According to r2SCAN meta-GGA, the (111) surface of Rb2ReI6 (Fm-3m) (6.5 Å film) (remark: not the ground state) has a net spin moment of 0.3 μB per atom.
At the HSE06 hybrid DFT level, PbTa8 (I4/mmm) (remark: doubtful: the cell's symmetry or starting geometry may have kept it from a lower structure) shows a D(E) averaged from about 0.4 eV below to about 0.4 eV above EF of 0.726 states/eV per atom.
At the DFT (PBEsol) level, a neutral vacancy on the barium sublattice in Ba4BiP (P4/mmm) (pure-element reservoirs, 24-atom supercell) shows a defect formation energy of 0.8 eV.
At the HSEsol level, the (110) facet of Au3Nb2 (I4/mmm) (d_slab = 6.1 Å) shows a D(E) averaged from about 0.2 eV below to about 0.2 eV above EF of 0.581 states/eV per atom.
According to HSE06 hybrid DFT, the (001) facet of NbO4Ru (P-421m) (d_slab = 11.5 Å) has an ionization potential of 5.1 eV.
At the HSE12s level, SnTe2Y3 (C2/m) shows a D(E) averaged from about 0.4 eV below to about 0.4 eV above EF of 0.296 states/eV per atom.
At the r2SCAN meta-GGA level, N3Ti4 (Cmmm) shows an a of 5.959 Å, a lattice parameter b of 8.405 Å and a lattice parameter c of 2.997 Å.
At the DFT-LDA level, neutral cobalt on the titanium site in CoSiTi (P4/nmm) (24-atom supercell) shows a D(E) averaged from about 0.4 eV below to about 0.4 eV above EF of 0.827 states/eV per atom, a net spin magnetization integrated over the cell of 0.000 μ_B and a max. atomic spin moment ms of 0.000 μ_B.
At the r2SCAN meta-GGA level, a neutral vacancy on the oxygen sublattice (site 2 of 3) in La4O9Sr3 (R3) (32-atom supercell) shows an average displacement of first-nearest-neighbor atoms away from the defect site of 0.157 Å and a maximum atomic displacement in the host lattice of 0.840 Å.
At the DFT-LDA level, the (010) facet of AsFeTe (P21/c) (d_slab = 6.0 Å) (remark: doubtful: it includes the strain energy of another functional's geometry) shows a surface energy σ of 1.5 J m⁻².
At the PET-OMat-S+D3(BJ) (machine-learned potential) level, neutral bismuth on the sulfur site (site 2 of 3) in a sheet of Bi5S3SbTe6 (pure-element reservoirs, 30-atom supercell) shows a defect formation energy of 1.2 eV.
According to HSE06 hybrid DFT, TaW7 (Pm-3) has a D(E) averaged from about 0.4 eV below to about 0.4 eV above EF of 0.457 states/eV per atom, a Voigt–Reuss–Hill shear modulus of 127.9 GPa, a Hill-averaged Young's modulus of 337.0 GPa, an elastic constant C11 of 622.6 GPa, an elastic constant C12 of 149.7 GPa and an elastic constant C44 of 82.62 GPa.
According to BLYP, ordered LiBiSe0.25S0.75 (Cm) (remark: doubtful: it includes the strain energy of another functional's geometry) has a ΔH_mix relative to LiBiS (P21/m) and LiBiSe (P21/m) of 0.503 meV/atom.
According to TASK, CdCl6K4 (R-3c) has a calculated largest energy gap near the Fermi level of 6.198 eV and a calculated HOMO-LUMO gap of 6.198 eV.
At the DFT (PBEsol) level, Ag5Au6Ge (Immm) (remark: without LO-TO splitting) shows a highest-frequency Γ mode without LO–TO splitting of 160 cm^-1.
At the DFT-LDA level, Zr6AlCrO2 (Amm2) (remark: doubtful: it includes the strain energy of another functional's geometry) shows a ΔEf of -1.3 eV atom⁻¹.